AlB5N6 in Amm2, No. 38, external pressure of 6 GPa
functional: LDA
remark: doubtful
hole effective mass m_h* harmonically averaged over directions: 1.134 m_0

Ga2CO in P-6m2, No. 187
functional: PBEsol
B_0: 154 GPa

B2 CoAl in Pm-3m
functional: SCAN
DOS near E_F (about ±0.2 eV): 0.339 states/eV per atom

ordered Nb0.8Ta0.2N in P-6m2, No. 187, -1% uniaxial strain parallel to [0001]
functional: PET-OMAD-S (machine-learned potential)
strain energy: 1.869 meV per atom
uniaxial stress σ (positive in tension): -5.907 GPa

GaYO3 in R-3c, on the lattice of GaInO3
functional: PBE
avg. NN distance r_NN: 2.020 Å
⟨d_NN⟩ (Y site, 3-fold coordination): 2.194 Å

InN, under biaxial strain of +3% in the (0001) plane, other dimensions fixed
functional: MACE-MPA-0 (machine-learned potential)
strain energy: 23.11 meV per atom
mean biaxial stress (tension positive): 7.117 GPa

ordered In0.4Ga0.4Al0.2N in C222, No. 21
functional: r2SCAN
remark: doubtful: it includes the strain energy of another functional's geometry
relative energy E_rel (reference: Imm2 ordering): -0.674 meV per atom

RuSbAs in Pmn21, +2% biaxial strain in the (010) plane
functional: PBE
volume: 20 Å3/atom